Computed values

We ran ωB97X-D3(BJ) on gaseous GeH3I⁺ (doublet, cation of: iodogermane) and found that its q_Hirshfeld(Ge) is 0.44 e, its Hirshfeld atomic charge of each H is 0.01 e, its q_Hirshfeld(I) is 0.53 e, its Ge Hirshfeld spin population is 0.02, its Hirshfeld spin population ρ_spin of each H is 0.00 and its I Hirshfeld spin population is 0.95.
We ran ωB97X-D3(BJ) on gaseous GeMe2Cl2 (name: dichlorodimethylgermane) and found that its q_Hirshfeld(Ge) is 0.43 e, its Hirshfeld group charge of each methyl ligand is -0.04 e and its Hirshfeld atomic charge of each Cl is -0.17 e.